| Crystal | Space group | System | Theory | Remark | Result |
|---|---|---|---|---|---|
| MnCu4Al5 | P4/mmm | -0.75% (100) biaxial strain | GAM | - | spin polarisation near the Fermi level -18.44 %; largest spin moment on one atom 2.548 μB |
| V2MoO6 | P-31m | lattice fixed to that of Ta2MoO6 | revTPSS | - | spin polarisation near the Fermi level 99.97 %; largest spin moment on one atom 1.496 μB |
| TiAg2Al | P4/mmm | - | HSE12 | doubtful | spin polarisation near the Fermi level 5.24 %; elastic constant C12 57.74 GPa |
| CeRu2As2 | I4/mmm | - | DFT-PBEsol | - | spin polarisation near the Fermi level 46.43 %; largest spin moment on one atom 0.327 μB |
| Nb2CoIrNi8 | P-4m2 | - | DFT-PBEsol | - | spin polarisation near the Fermi level -27.29 %; largest spin moment on one atom 1.446 μB |
| UPd2Ge2 | I4/mmm | - | DFT-PBEsol | not the ground state | spin polarisation near the Fermi level 57.43 % |
| WCu7 | Fm-3m | lattice fixed to that of WRh7 | mBEEF | - | spin polarisation near the Fermi level 16.93 % |
| VTiSe3Te | Cm | - | OFR2 | - | spin polarisation near the Fermi level 63.77 %; largest spin moment on one atom 1.367 μB |
| V2CrS4Se2 | P3m1 | - | DFT (LDA) | - | spin polarisation near the Fermi level -21.56 % |
| CrRu5Si4 | P4/mmm | - | r2SCAN+rVV10 | not the ground state; doubtful | spin polarisation near the Fermi level 62.40 % |
| La2CuN3 | Immm | -1.2% (100) biaxial strain | DFT-r2SCAN | doubtful | spin polarisation near the Fermi level -54.20 % |
| Co2Ga2Se5 | P-3m1 | at 1.5 GPa | rVV10 | - | spin polarisation near the Fermi level 92.04 %; largest spin moment on one atom 1.006 μB |
| MnRu5Si4 | P4/mmm | - | DFT-r2SCAN | not the ground state; doubtful | spin polarisation near the Fermi level 54.74 % |
| Ni5Cu7 | P3m1 | +1.2% (0001) biaxial strain | DFT-r2SCAN | doubtful: the run may have ended in a false, metastable or unconverged electronic or spin state | spin polarisation near the Fermi level -37.90 % |
| Pt4CoAl5 | P4/mmm | +1.5% shear, axes [001] and [100] | DFT (LDA) | doubtful: the run may have ended in a false, metastable or unconverged electronic or spin state | spin polarisation near the Fermi level -5.06 %; largest spin moment on one atom 0.376 μB |
| Ni3Ag | Pm-3m | - | DFT (LDA) | - | spin polarisation near the Fermi level -63.58 %; largest spin moment on one atom 0.490 μB |
| Hf4MnCu | P4/mmm | +1% uniaxial deformation along [100] | DFT-PBEsol | - | spin polarisation near the Fermi level -19.99 %; energy relative to the unstrained cell 0.816 meV/atom; uniaxial stress, positive in tension 1.571 GPa |
| TiScBr6 | R-3 | lattice fixed to that of TiGaBr6 | r2SCAN+D3(BJ) | - | spin polarisation near the Fermi level 100 %; largest spin moment on one atom 0.917 μB |
| CuAgIrBr6 | R3 | -2.4% (0001) biaxial strain | DFT (LDA) | doubtful: the smearing may have much effect on the result | spin polarisation near the Fermi level -20.70 %; largest spin moment on one atom 0.215 μB |
| TiVCr2N4 | Pm | - | DFT-r2SCAN | - | spin polarisation near the Fermi level 45.81 %; largest spin moment on one atom 2.799 μB |
| NiTi | P31m | - | DFT-r2SCAN | - | spin polarisation near the Fermi level 21.91 %; largest spin moment on one atom 0.364 μB |
| TiCuAgF8 | P3m1 | P = 4 GPa | BEEF-vdW | - | spin polarisation near the Fermi level -25.28 % |
| FeI3 | P63/mcm | lattice fixed to that of RuI3 | vdW-DF-C09 | - | spin polarisation near the Fermi level -22.46 %; largest spin moment on one atom 3.224 μB |
| Zr5Au4Co | P4/mmm | - | DFT-r2SCAN | - | spin polarisation near the Fermi level 11.09 %; largest spin moment on one atom 1.461 μB |